Computed values

At the DFT (PBEsol) level, a neutral germanium interstitial (Ge_i) in TiGeSb (#129) (24-atom simulation cell) shows a largest shift of a host atom of 0.545 Å.

According to PBE0, Ti4PdPt3Sn2Si2 (#35) has a calculated band gap of 1.87 eV.

At the PET-OMAD-S (machine-learned potential) level, Hf4AgZnAl2Ga4 (#2) shows a formation energy of -0.41 eV per atom.

At the PET-OMAD-S (machine-learned potential) level, the (11-20) surface of B3P2Sb (P3m1) (10.2 Å film) shows a surface energy of 1.35 J/m².

According to hybrid DFT (HSE06), GeSc2SeTe3 (#44) has a calculated band gap of 0.95 eV.

According to DFT (r2SCAN), Ca2TiSnO6 (#146) (remark: doubtful) has a hole mass (harmonic mean over directions) of 2.425 m_e.

At the Stillinger-Weber (force field) level, Cd8Se4TeS3 (#160) shows a shear modulus (Hill average) of 32.43 GPa, a Young's modulus (Hill average) of 81.22 GPa, an elastic constant C11 of 100.6 GPa, an elastic constant C12 of 33.48 GPa, an elastic constant C13 of 29.99 GPa and an elastic constant C33 of 104.0 GPa.

According to DFT-LDA, a beta-InGaO3(100) slab (12.7 Å thick) has an electron affinity of 5.30 eV.

According to DFT (PBEsol), a two-dimensional (2D) nanosheet of HfSe2 has a lattice constant a of 3.707 Å and a height between the outermost atoms of 3.140 Å.

At the DFT (r2SCAN) level, a neutral lanthanum vacancy (V_La) (site 2 of 2) in La3Al11 (#12) (La-rich environment, 28 atoms per supercell) shows a formation energy of 3.47 eV.

According to DFT (r2SCAN), a neutral silicon vacancy (V_Si) (site 1 of 3) in Si6GeC5 (#157) (pure-element reservoirs, 36-atom supercell) has a formation energy of 3.08 eV.

At the DFT (PBEsol) level, a SrCaN(110) slab (#10) (9.5 Å thick) shows a work function of 2.27 eV.